Computed values

When S on a lattice site (SGe) in diamond-cubic Ge (Fd-3m) (at the measured lattice, charge 0, C3v symmetry) is calculated with r²SCAN (remark: the structure may be metastable in r2SCAN; may depend on the cell's size and k-points), the mean distance from S to 3 Ge neighbours (for the defect's S) is 2.391 Å and the net spin moment is 0 μB.